crystal & space group & case & functional & remark & result \\
\hline
AsO$_{4}$Ta & I4$_{1}$/a & - & r2SCAN+D3(BJ) & - & computed minimum direct energy gap 2.787 eV \\
Br$_{4}$CaCs$_{2}$I$_{2}$Sr & I4/mmm & cell parameters taken from Cs$_{2}$SrMnI$_{2}$Br$_{4}$ & DFT-PBEsol & without LO-TO splitting & top zone-centre optical mode 254 cm⁻¹ \\
ordered SnSe$_{0.5}$Te$_{0.5}$ & P4/nmm & - & DFT-PBEsol & - & atomic volume 28.7 Å³ per atom \\
Al$_{5}$Pt & P$\bar{3}$m1 & cell parameters taken from NiAl$_{5}$ & WC & - & average DOS within approximately ±0.2 eV of the Fermi level 0.371 states/eV per atom \\